Calculations on RuO adsorbed on Ru(0001) precovered with 23.6 B per nm² (1.02 nm² cell) with rev-vdW-DF2 (remark: the surface itself rearranges; the layer has a lower arrangement that the search missed; the search may have missed a lower arrangement of the layer) yield a nearest-neighbour Ru_ads–B_surf distance of 2.01 angstrom, a shortest adsorbate-surface Ru-Ru bond length of 2.83 angstrom, a nearest-neighbour O_ads–B_surf distance of 1.27 angstrom and a Ru–O bond length in the adsorbate of 2.12 angstrom.